When Cd2HfO4 in C2/m is calculated with HSE06, the theoretical bandgap is 3.17 eV.
We ran r²SCAN on In2BNP2 in Cm (-0.75% uniaxial strain along [001]) (remark: doubtful: the gap is so narrow that the bands may be crossed or inverted) and found that its theoretical bandgap is 0.06 eV.